Relaxed structures from a DFT study of an Al vacancy near the interface of SiO2 on the polar faces of Al0.25Ga0.75N

They can include metastable forms and reference structures, such as a clean host or a free molecule. Learned potentials proposed many of the starting structures, and made any amorphous part.

A periodic cell (Al19Ga59H6N75O73Si33, charge +3), relaxed in HSE06:
265
Lattice="11.4786 0 0 -0.4415 11.4701 0 0.8757 -0.6175 24.9292" pbc="T T T"
N 8.504 7.163 0.49
N 2.316 8.821 0.462
N 4.627 11.057 0.609
N 9.418 4.146 0.674
N 6.251 4.875 0.725
N 3.299 5.694 0.696
N 0.168 6.426 0.681
N 5.425 7.925 0.72
N 1.041 3.386 0.839
N 10.76 9.547 0.827
N 1.886 0.419 0.865
N 10.386 1.133 0.921
N 7.241 1.912 0.855
N 4.144 2.695 0.933
N 7.799 10.309 0.871
Ga 8.038 5.383 1.206
Ga 1.925 7.004 1.217
Ga 10.315 7.698 1.188
Ga 4.094 9.299 1.153
Al 1.051 10.069 1.221
Ga 6.813 0.096 1.284
Ga 3.74 0.86 1.265
Ga 11.164 4.688 1.315
Al 5.021 6.133 1.331
Ga 7.245 8.499 1.271
Al 0.601 1.655 1.442
Ga 9.03 2.389 1.385
Ga 2.791 3.961 1.398
Al 9.515 10.857 1.4
Ga 5.916 3.162 1.478
N 8.052 5.432 3.217
N 5.013 6.18 3.233
N 1.974 6.995 3.217
N 10.309 7.721 3.192
N 1.088 9.999 3.164
N 6.803 0.12 3.264
N 3.721 0.883 3.263
N 0.641 1.649 3.316
N 8.993 2.405 3.345
N 2.813 3.993 3.341
N 11.181 4.686 3.276
N 7.195 8.481 3.281
N 9.474 10.805 3.294
N 5.918 3.197 3.399
N 4.109 9.236 3.382
Al 5.446 7.917 3.733
Ga 1.956 0.333 3.847
Ga 0.179 6.466 3.847
Ga 8.579 7.174 3.807
Al 2.303 8.737 3.791
Ga 10.791 9.502 3.835
Ga 7.692 10.33 3.807
Ga 4.605 11.123 3.821
Ga 10.348 1.137 3.908
Ga 4.127 2.677 3.93
Ga 1.044 3.438 3.93
Ga 9.412 4.202 3.906
Al 6.338 4.959 3.887
Al 3.263 5.737 3.87
Ga 7.233 1.898 3.951
N 5.429 7.979 5.69
N 2.36 8.738 5.749
Al 4.119 9.267 5.716
N 1.957 0.342 5.815
N 6.356 4.971 5.782
N 3.235 5.764 5.768
N 0.194 6.459 5.843
N 8.563 7.235 5.825
N 10.785 9.517 5.81
N 10.338 1.116 5.86
N 7.206 1.838 5.901
N 4.128 2.661 5.884
N 1.009 3.449 5.871
N 9.454 4.22 5.87
Ga 7.204 8.513 5.946
N 7.638 10.333 5.852
N 4.614 11.029 5.854
Ga 9 2.401 6.436
Al 11.199 4.7 6.436
Al 1.944 6.979 6.382
Ga 1.065 10.051 6.442
Ga 9.462 10.794 6.421
Al 6.767 0.1 6.457
Ga 3.706 0.859 6.458
Ga 0.64 1.634 6.46
Ga 5.912 3.2 6.478
Ga 2.79 3.978 6.451
Ga 8.085 5.455 6.497
Ga 5.008 6.196 6.5
Ga 10.337 7.751 6.452
N 11.202 4.683 8.33
N 1.963 6.987 8.29
N 6.771 0.13 8.379
N 3.692 0.913 8.428
N 0.691 1.585 8.415
N 9.009 2.384 8.369
N 5.894 3.247 8.443
N 2.805 3.954 8.388
N 5.05 6.138 8.395
N 10.306 7.794 8.424
N 1.084 10.119 8.428
N 9.467 10.785 8.374
N 8.057 5.47 8.467
N 4.413 9.026 8.601
N 5.338 8.443 8.816
Al 4.124 2.754 8.947
Ga 10.382 1.152 8.997
Ga 1.062 3.411 9.045
Ga 9.458 4.147 9.02
Ga 0.189 6.441 8.954
Ga 2.137 8.694 9.047
Al 1.986 0.397 9.102
Ga 7.243 2.025 9.051
Ga 3.34 5.719 9.065
Ga 5.079 -0.071 9.226
Al 6.302 5.018 9.158
Ga 10.772 9.569 9.155
Ga 7.778 10.677 9.165
Ga 8.803 7 9.282
N 4.107 2.751 10.777
N 10.309 1.116 10.89
N 9.443 4.131 10.922
N 0.185 6.526 10.871
N 2.389 8.707 10.902
N 2.026 0.422 11.039
N 7.267 1.937 10.992
N 0.994 3.335 10.978
N 3.223 5.744 11.041
N 7.703 10.303 10.96
N 6.319 4.972 11.122
N 8.55 7.272 11.101
N 10.858 9.614 11.131
N 4.537 11.071 11.085
Al 1.906 6.954 11.305
Ga 11.208 4.693 11.546
Ga 6.805 0.155 11.617
Ga 3.809 1.084 11.646
Al 0.565 1.573 11.579
Al 9.05 2.394 11.571
Ga 5.82 3.134 11.601
Ga 2.759 3.925 11.663
Ga 8.142 5.392 11.72
N 5.326 8.13 11.651
Ga 1.219 10.101 11.696
Ga 9.465 10.85 11.69
Ga 10.372 7.774 11.819
Ga 7.154 8.539 11.801
Al 3.975 9.343 11.813
Ga 4.982 6.277 11.932
O 5.048 1.967 13.033
O 11.739 0.975 13.185
O 9.359 2.178 13.248
H 2.776 3.721 13.177
O 2.612 9.785 13.151
O 6.989 -0.083 13.347
O 11.402 5.203 13.26
H 10.622 7.872 13.327
O 8.732 5.248 13.391
O 7.761 8.962 13.476
O 4.909 5.838 13.709
O 9.129 11.1 13.73
Si 10.338 1.142 13.988
Si 7.562 10.413 14.109
Si 10.113 5.253 14.226
O 3.267 7.671 14.538
Si 5.191 2.276 14.67
Si 2.993 9.246 14.719
O 6.4 3.376 14.761
O 4.392 10.01 14.894
Si 4.08 6.316 15.004
O 3.729 2.756 15.139
O 10.207 4.006 15.228
O 10.091 6.565 15.192
O 2.897 5.244 15.322
O 5.575 0.986 15.535
O 10.634 1.472 15.523
O 6.913 10.46 15.592
O 1.16 3.196 15.744
Si 2.675 3.742 15.881
O 7.742 5.598 15.864
O 1.899 9.497 15.862
Si 5.352 10.894 15.861
Si 11.074 2.96 16.071
Si 7.112 4.087 16.058
Si 8.93 6.667 16.303
O 4.976 6.6 16.36
O 8.632 8.262 16.539
O 8.131 3.039 16.741
O 10.925 9.624 16.653
O 5.893 4.291 17.102
Si 0.959 9.361 17.2
O 4.839 10.565 17.341
O 2.997 3.742 17.436
Si 9.48 9.38 17.369
O 10.596 3.07 17.615
O 8.634 10.741 17.633
Si 5.554 5.77 17.671
O 9.434 6.153 17.75
O 1.07 7.904 17.933
Si 9.034 2.972 18.099
O 1.414 10.508 18.266
O 6.893 6.277 18.481
Si 3.123 4.589 18.786
O 4.377 5.616 18.753
Si 5.357 -0.468 18.899
O 8.836 1.584 18.871
Si 8.393 5.771 18.932
O 9.885 8.907 18.867
Si 8.464 0.027 18.953
O 1.814 5.513 18.997
O 6.893 -0.117 19.138
O 4.492 0.888 19.134
O 8.534 4.161 19.092
Si 1.372 7.038 19.293
Si 1.671 -0.388 19.784
O 4.432 9.718 19.783
O 3.381 3.421 19.856
O 2.096 1.157 19.977
O 2.593 7.786 20.042
Si 3.572 1.841 20.087
Si 9.941 9.84 20.198
O 11.182 10.86 20.226
O 8.877 6.495 20.29
O 11.561 6.881 20.284
O 8.648 10.786 20.27
Si 3.257 9.094 20.706
O 2.134 10.247 20.833
Si 10.164 7.125 21.04
O 10.008 8.712 21.338
O 4.313 1.874 21.525
O 5.831 -0.24 22.059
O 3.654 8.672 22.242
Si 5.253 1.153 22.581
O 10.097 6.457 22.559
O 5.382 4.212 23.195
O 6.143 8.634 23.206
O 11.493 4.257 23.27
O 2.771 4.682 23.327
O 1.58 7.295 23.262
O 6.43 1.936 23.385
O 10.194 1.901 23.388
O 8.797 4.112 23.394
O 7.397 6.244 23.42
O 1.568 0.863 23.497
Si 2.72 8.364 23.533
Ga 6.036 10.377 23.482
O 8.212 -0.57 23.635
Ga 1.206 5.548 23.634
O 4.677 6.613 23.562
O 8.716 8.312 23.609
O 4.166 0.593 23.741
Ga 7.033 3.706 23.684
Si 8.96 6.724 23.667
O 2.01 9.833 23.731
O 10.351 10.332 23.665
Ga 11.298 0.586 23.848
Si 10.222 3.449 23.777
Si 4.218 5.064 23.814
Si 6.154 7.222 23.844
Si 2.732 -0.071 24.026
Si 8.879 9.837 24.017
H 1.941 2.748 24.743
H 11.573 9.03 24.736
H 8.088 1.283 24.76
H 5.133 2.122 24.85

A periodic cell (Al19Ga59H6N75O73Si33, charge +2, net moment 1 μB), relaxed in HSE06:
265
Lattice="11.4786 0 0 -0.4415 11.4701 0 0.8757 -0.6175 24.9292" pbc="T T T"
N 2.304 8.833 0.432
N 8.502 7.17 0.492
N 4.629 11.065 0.57
N 9.417 4.15 0.682
N 6.246 4.886 0.741
N 3.297 5.71 0.71
N 0.166 6.438 0.692
N 5.431 7.929 0.691
N 1.038 3.391 0.844
N 10.764 9.555 0.836
N 1.887 0.415 0.864
N 10.384 1.138 0.928
N 7.237 1.91 0.86
N 4.139 2.693 0.938
N 7.793 10.317 0.867
Ga 8.038 5.392 1.209
Ga 1.923 7.032 1.228
Ga 10.31 7.708 1.2
Ga 4.088 9.308 1.165
Ga 6.794 0.092 1.304
Ga 3.748 0.848 1.28
Ga 11.164 4.697 1.323
Al 5.021 6.161 1.339
Ga 7.231 8.508 1.275
Al 1.06 10.067 1.251
Al 0.604 1.654 1.446
Ga 9.024 2.39 1.393
Ga 2.791 3.966 1.397
Al 9.51 10.859 1.405
Ga 5.912 3.162 1.477
N 8.052 5.442 3.221
N 1.971 7.02 3.227
N 10.294 7.727 3.199
N 4.093 9.249 3.174
N 1.101 9.993 3.181
N 6.776 0.11 3.273
N 3.729 0.866 3.267
N 0.639 1.65 3.318
N 2.811 3.992 3.341
N 11.179 4.696 3.284
N 5.006 6.213 3.259
N 7.173 8.492 3.279
N 9.472 10.807 3.295
N 8.983 2.409 3.35
N 5.913 3.204 3.399
Al 5.385 8.006 3.74
Al 3.239 5.746 3.842
Ga 8.556 7.196 3.813
Al 2.377 8.769 3.842
Ga 10.801 9.508 3.842
Ga 7.684 10.334 3.812
Ga 1.962 0.33 3.859
Ga 10.343 1.136 3.908
Ga 7.217 1.885 3.947
Ga 4.124 2.655 3.923
Ga 1.039 3.439 3.928
Ga 9.408 4.207 3.908
Al 6.338 4.966 3.858
Ga 0.178 6.485 3.851
Ga 4.574 11.038 3.876
N 5.384 8.051 5.681
N 1.952 0.341 5.817
N 6.348 4.979 5.78
N 3.215 5.759 5.763
N 0.187 6.466 5.847
N 8.537 7.245 5.834
N 2.396 8.745 5.764
N 10.781 9.517 5.807
N 7.636 10.341 5.847
N 4.612 11.033 5.838
N 10.329 1.12 5.857
N 7.199 1.855 5.899
N 4.123 2.663 5.878
N 1.004 3.453 5.872
N 9.446 4.228 5.876
Ga 7.172 8.532 5.978
Ga 4.998 6.25 6.225
Ga 8.993 2.401 6.439
Ga 2.788 3.962 6.435
Al 11.198 4.708 6.439
Al 1.935 7.009 6.39
Ga 10.324 7.76 6.447
Al 4.115 9.297 6.416
Ga 9.46 10.792 6.423
Al 6.753 0.105 6.454
Ga 3.711 0.845 6.479
Ga 0.637 1.626 6.453
Ga 5.897 3.195 6.461
Ga 8.087 5.466 6.494
Ga 1.074 10.035 6.461
N 11.204 4.687 8.332
N 1.967 6.978 8.301
N 4.12 9.304 8.256
N 6.759 0.13 8.362
N 3.698 0.906 8.435
N 0.678 1.589 8.404
N 8.986 2.379 8.37
N 5.873 3.285 8.437
N 2.842 3.95 8.379
N 5.064 6.402 8.361
N 10.286 7.783 8.416
N 1.064 10.088 8.43
N 9.465 10.77 8.37
N 8.042 5.463 8.475
N 5.558 7.449 8.718
Ga 0.19 6.473 8.948
Ga 2.451 8.78 8.949
Al 1.983 0.363 9.049
Ga 10.367 1.132 8.984
Ga 7.201 1.95 9.035
Al 4.123 2.684 8.955
Ga 1.054 3.394 9.035
Ga 9.474 4.125 9.02
Ga 4.554 10.977 9.042
Ga 3.164 5.679 9.112
Ga 10.811 9.558 9.136
Ga 7.754 10.651 9.121
Al 6.443 4.863 9.267
Ga 8.796 7.008 9.287
N 4.092 2.744 10.787
N 10.297 1.106 10.88
N 9.435 4.122 10.923
N 0.171 6.512 10.868
N 2.383 8.702 10.88
N 7.688 10.278 10.922
N 1.993 0.397 10.994
N 7.252 1.923 10.974
N 0.994 3.327 10.967
N 3.211 5.741 11.039
N 4.525 11.021 11.025
N 6.316 4.948 11.146
N 8.539 7.251 11.107
N 10.839 9.595 11.12
Al 1.89 6.99 11.262
Ga 3.798 1.002 11.49
Ga 11.209 4.687 11.539
Ga 6.753 0.117 11.551
Al 0.561 1.553 11.554
Al 9.03 2.373 11.557
Ga 5.807 3.083 11.638
Ga 1.218 10.064 11.636
Ga 2.752 3.898 11.678
Ga 8.161 5.391 11.741
N 5.32 8.104 11.705
Ga 9.443 10.83 11.652
Ga 10.367 7.775 11.814
Ga 7.139 8.536 11.788
Al 3.967 9.321 11.766
Ga 4.969 6.276 11.97
O 5.084 1.991 13.044
O 2.61 9.764 13.146
O 11.742 1.018 13.179
O 9.346 2.192 13.24
H 2.756 3.783 13.198
O 6.988 -0.09 13.291
O 11.392 5.176 13.261
H 10.605 7.841 13.325
O 8.722 5.235 13.418
O 7.781 8.968 13.453
O 4.888 5.797 13.731
O 9.13 11.112 13.703
Si 10.333 1.153 13.965
Si 7.563 10.425 14.068
Si 10.114 5.241 14.234
O 3.287 7.669 14.573
Si 5.212 2.286 14.667
Si 2.995 9.249 14.702
O 6.418 3.386 14.788
O 4.387 10.021 14.905
Si 4.077 6.307 15.027
O 3.748 2.767 15.145
O 10.095 6.558 15.198
O 10.216 4.007 15.251
O 2.886 5.246 15.358
O 5.59 0.995 15.538
O 10.624 1.468 15.509
O 6.924 10.473 15.558
O 1.17 3.176 15.753
O 1.894 9.494 15.85
Si 5.365 10.901 15.85
Si 2.683 3.731 15.89
O 7.75 5.593 15.892
Si 11.082 2.943 16.071
Si 7.127 4.079 16.085
Si 8.94 6.664 16.314
O 4.991 6.575 16.376
O 8.633 8.257 16.546
O 10.919 9.63 16.656
O 8.15 3.031 16.762
O 5.917 4.274 17.142
Si 0.96 9.365 17.186
O 4.882 10.569 17.342
O 3.008 3.724 17.447
Si 9.476 9.382 17.372
O 10.617 3.046 17.622
O 8.62 10.735 17.643
Si 5.568 5.755 17.692
O 9.449 6.156 17.762
O 1.068 7.91 17.93
Si 9.057 2.963 18.113
O 1.418 10.516 18.25
O 6.905 6.268 18.504
Si 3.126 4.583 18.789
O 4.385 5.605 18.769
Si 5.366 -0.463 18.899
O 8.856 1.578 18.892
Si 8.411 5.768 18.945
O 9.884 8.905 18.868
Si 8.466 0.025 18.97
O 1.818 5.515 18.98
O 4.49 0.888 19.121
O 8.565 4.158 19.104
O 6.895 -0.098 19.168
Si 1.38 7.039 19.284
Si 1.675 -0.39 19.771
O 4.434 9.722 19.78
O 3.37 3.421 19.867
O 2.102 1.152 19.978
O 2.608 7.781 20.025
Si 3.578 1.839 20.086
Si 9.949 9.837 20.199
O 11.183 10.866 20.207
O 8.894 6.495 20.3
O 11.575 6.875 20.283
O 8.652 10.775 20.281
Si 3.262 9.089 20.704
O 2.13 10.235 20.815
Si 10.183 7.123 21.05
O 10.037 8.712 21.338
O 4.335 1.876 21.512
O 5.822 -0.246 22.071
O 3.645 8.663 22.238
Si 5.259 1.153 22.585
O 10.109 6.458 22.566
O 5.368 4.197 23.221
O 6.161 8.632 23.168
O 11.493 4.265 23.283
O 2.767 4.7 23.34
O 1.558 7.31 23.25
O 6.442 1.937 23.38
O 10.2 1.908 23.39
O 8.795 4.11 23.405
O 7.408 6.246 23.402
O 1.564 0.882 23.511
O 4.691 6.61 23.549
Si 2.7 8.379 23.533
Ga 6.037 10.372 23.495
O 8.219 -0.567 23.609
Ga 1.201 5.565 23.648
O 8.731 8.319 23.602
O 4.154 0.622 23.735
Ga 7.03 3.709 23.696
Si 8.964 6.732 23.669
O 2.003 9.857 23.692
O 10.355 10.338 23.669
Si 10.223 3.453 23.788
Si 4.217 5.075 23.829
Si 6.163 7.229 23.83
Ga 11.297 0.591 23.861
Si 2.731 -0.06 24.028
Si 8.879 9.845 24.016
H 1.935 2.751 24.749
H 11.586 9.039 24.745
H 8.083 1.272 24.765
H 5.119 2.114 24.854

A periodic cell (Al19Ga59H6N75O73Si33, charge +1), relaxed in HSE06:
265
Lattice="11.4786 0 0 -0.4415 11.4701 0 0.8757 -0.6175 24.9292" pbc="T T T"
N 8.499 7.168 0.49
N 2.306 8.828 0.45
N 4.629 11.055 0.588
N 9.412 4.147 0.684
N 6.245 4.884 0.746
N 3.3 5.706 0.72
N 0.165 6.434 0.704
N 5.427 7.926 0.69
N 10.761 9.554 0.841
N 1.886 0.408 0.872
N 10.38 1.129 0.931
N 7.234 1.901 0.865
N 4.139 2.688 0.948
N 1.039 3.385 0.852
N 7.792 10.313 0.854
Ga 8.037 5.395 1.234
Ga 10.302 7.705 1.22
Ga 4.098 9.294 1.203
Ga 6.801 0.082 1.329
Ga 3.749 0.843 1.297
Ga 11.16 4.691 1.335
Ga 1.924 7.022 1.251
Ga 7.226 8.504 1.295
Al 1.056 10.06 1.268
Ga 9.021 2.386 1.402
Ga 2.792 3.963 1.416
Al 5.024 6.164 1.365
Al 9.498 10.85 1.427
Al 0.599 1.648 1.456
Ga 5.914 3.16 1.491
N 8.047 5.442 3.226
N 1.974 7.01 3.24
N 10.287 7.719 3.204
N 4.111 9.228 3.218
N 1.104 9.985 3.191
N 6.784 0.094 3.284
N 3.729 0.859 3.277
N 0.634 1.642 3.323
N 11.177 4.688 3.286
N 5.012 6.215 3.273
N 7.169 8.482 3.253
N 9.458 10.795 3.303
N 8.983 2.403 3.35
N 5.916 3.198 3.406
N 2.812 3.992 3.353
Al 5.429 7.987 3.828
Al 2.378 8.756 3.849
Ga 10.79 9.499 3.85
Ga 1.957 0.325 3.864
Ga 10.333 1.123 3.918
Ga 4.128 2.656 3.934
Ga 1.036 3.435 3.937
Ga 9.4 4.207 3.916
Al 6.335 4.967 3.889
Al 3.258 5.746 3.879
Ga 0.172 6.48 3.861
Ga 8.53 7.211 3.861
Ga 7.671 10.285 3.878
Ga 4.583 11.034 3.88
Ga 7.219 1.872 3.957
N 1.948 0.339 5.822
N 6.347 4.966 5.787
N 3.225 5.757 5.783
N 0.194 6.454 5.848
N 8.543 7.235 5.817
N 5.42 8.028 5.769
N 2.394 8.739 5.777
N 10.779 9.513 5.809
N 7.632 10.326 5.84
N 4.61 11.028 5.848
N 10.329 1.114 5.86
N 7.201 1.841 5.901
N 4.123 2.657 5.884
N 1.002 3.444 5.873
N 9.45 4.216 5.872
Al 4.13 9.276 6.335
Ga 8.993 2.398 6.444
Ga 2.784 3.962 6.44
Al 11.193 4.699 6.442
Ga 5.011 6.232 6.401
Al 1.934 6.988 6.401
Ga 10.313 7.742 6.446
Ga 7.198 8.514 6.384
Ga 1.06 10.033 6.444
Ga 9.438 10.786 6.431
Al 6.772 0.09 6.463
Ga 3.708 0.848 6.464
Ga 0.626 1.623 6.459
Ga 5.909 3.188 6.471
Ga 8.088 5.465 6.501
N 3.987 9.447 8.228
N 11.197 4.674 8.333
N 1.949 6.973 8.321
N 7.43 8.556 8.312
N 6.768 0.108 8.378
N 3.68 0.901 8.431
N 0.66 1.58 8.41
N 8.99 2.387 8.372
N 5.882 3.22 8.44
N 2.805 3.919 8.385
N 5.014 5.959 8.352
N 10.299 7.769 8.407
N 1.064 10.097 8.425
N 9.453 10.782 8.379
N 8.049 5.443 8.471
Al 4.123 2.691 8.934
Ga 0.139 6.462 8.939
Al 1.964 0.376 9.042
Ga 10.327 1.111 8.967
Ga 7.228 1.909 9.019
Ga 1.033 3.389 9.028
Ga 9.438 4.163 9.009
Ga 3.239 5.679 9.047
Ga 2.352 8.754 8.956
Ga 7.68 10.335 9.02
Ga 8.56 7.202 9.129
Ga 10.774 9.543 9.073
Ga 4.58 11.097 9.061
Al 6.376 4.91 9.169
N 4.093 2.739 10.773
N 10.302 1.119 10.873
N 9.44 4.116 10.922
N 0.179 6.5 10.865
N 2.394 8.706 10.891
N 7.688 10.28 10.932
N 1.997 0.399 10.998
N 7.26 1.913 10.975
N 0.995 3.32 10.976
N 3.226 5.743 11.024
N 4.532 11.023 11.037
N 6.317 4.941 11.122
N 8.533 7.246 11.061
N 10.824 9.586 11.078
Al 1.894 6.969 11.219
Ga 6.797 0.114 11.54
Ga 3.801 1.021 11.51
Al 9.032 2.379 11.547
Ga 11.203 4.681 11.529
Al 0.55 1.552 11.553
Ga 5.824 3.073 11.588
Ga 2.747 3.894 11.647
Ga 1.16 10.071 11.574
Ga 9.436 10.845 11.563
Ga 8.172 5.404 11.681
Ga 10.353 7.742 11.748
N 5.329 8.105 11.781
Ga 7.284 8.557 11.78
Al 3.888 9.413 11.824
Ga 4.955 6.144 11.926
O 5.058 1.987 13.031
O 11.722 0.973 13.17
O 9.33 2.165 13.235
H 2.806 3.821 13.172
O 2.63 9.779 13.17
O 6.933 -0.104 13.299
O 11.375 5.163 13.26
H 10.556 7.853 13.266
O 8.695 5.25 13.389
O 7.647 8.936 13.524
O 4.94 5.905 13.73
O 9.09 11.084 13.722
Si 10.31 1.118 13.953
Si 7.526 10.434 14.079
Si 10.082 5.242 14.206
Si 5.184 2.283 14.649
O 3.275 7.685 14.594
Si 2.994 9.264 14.729
O 6.382 3.393 14.78
O 4.397 10.012 14.927
Si 4.087 6.335 15.03
O 3.718 2.758 15.133
O 10.171 4.008 15.234
O 10.074 6.556 15.184
O 2.914 5.248 15.322
O 5.556 1.005 15.544
O 10.621 1.467 15.491
O 6.917 10.512 15.583
O 1.145 3.212 15.728
Si 2.667 3.742 15.868
O 7.73 5.592 15.889
O 1.889 9.515 15.866
Si 5.358 10.919 15.867
Si 11.056 2.951 16.039
Si 7.105 4.078 16.074
Si 8.926 6.662 16.301
O 4.987 6.592 16.387
O 8.624 8.256 16.545
O 10.912 9.63 16.659
O 8.122 3.024 16.751
O 5.898 4.277 17.136
Si 0.95 9.371 17.2
O 2.984 3.745 17.427
Si 9.467 9.379 17.372
O 4.866 10.578 17.354
O 10.598 3.048 17.596
O 8.613 10.733 17.644
Si 5.561 5.757 17.696
O 9.438 6.154 17.749
O 1.063 7.914 17.935
Si 9.043 2.96 18.095
O 1.407 10.521 18.261
O 6.898 6.266 18.506
Si 3.114 4.583 18.782
O 4.375 5.604 18.767
Si 5.358 -0.465 18.915
O 8.847 1.578 18.879
Si 8.407 5.765 18.938
O 9.877 8.906 18.867
Si 8.46 0.024 18.97
O 1.81 5.517 18.981
O 4.481 0.886 19.131
O 8.555 4.154 19.088
O 6.889 -0.099 19.171
Si 1.372 7.041 19.292
Si 1.669 -0.391 19.787
O 3.362 3.414 19.85
O 4.429 9.718 19.789
O 2.097 1.151 19.994
O 2.603 7.782 20.026
Si 3.574 1.837 20.1
Si 9.942 9.834 20.202
O 11.175 10.864 20.212
O 8.892 6.49 20.29
O 11.567 6.874 20.284
O 8.647 10.776 20.279
Si 3.259 9.084 20.719
O 2.124 10.229 20.821
Si 10.174 7.116 21.058
O 10.03 8.706 21.334
O 4.338 1.879 21.517
O 5.81 -0.253 22.088
O 3.644 8.652 22.243
Si 5.255 1.152 22.599
O 10.095 6.451 22.564
O 5.368 4.199 23.224
O 6.152 8.627 23.166
O 11.486 4.274 23.284
O 2.768 4.692 23.348
O 1.568 7.302 23.257
O 6.439 1.938 23.382
O 10.214 1.91 23.384
O 8.79 4.098 23.396
O 7.403 6.246 23.405
O 1.562 0.866 23.511
Ga 6.032 10.365 23.518
O 8.215 -0.573 23.593
O 4.682 6.609 23.552
O 8.731 8.32 23.586
Si 2.71 8.368 23.554
O 10.348 10.338 23.644
O 4.146 0.629 23.743
Ga 7.027 3.713 23.718
Ga 1.205 5.559 23.673
Si 8.958 6.734 23.68
O 2.017 9.85 23.695
Si 10.22 3.454 23.794
Si 4.217 5.071 23.844
Si 6.156 7.228 23.84
Ga 11.293 0.584 23.874
Si 2.729 -0.067 24.042
Si 8.876 9.845 24.013
H 8.076 1.259 24.77
H 1.939 2.747 24.757
H 11.581 9.037 24.752
H 5.115 2.111 24.865
